Computed values

Q: What does r2SCAN molecular dynamics give for the recoil ejection of Br from the surface of Br-substituted a-HfO2 that started with 6.7 OH per nm², with 3.3 Br per nm² replacing OH (outward normal impulse on the bromine atom, bound to the surface via 2 hafnium neighbors and recessed 2.00 Å from the highest atom, recoil energy 6.526 eV, one trajectory in a 1.19 nm² cell at 0 K) (remark: a learned potential made the glass)?
A: The height of the Br atom above its initial position at 13.3 fs is 0.52 angstrom, the height of the Br atom above its initial position at 26.8 fs is 1.00 angstrom, the height of the Br atom above its initial position at 43.3 fs is 1.53 angstrom, the height of the Br atom above its initial position at 59.8 fs is 2.01 angstrom, the height of the Br atom above its initial position at 79.3 fs is 2.52 angstrom and the height of the Br atom above its initial position at 100.3 fs is 3.02 angstrom.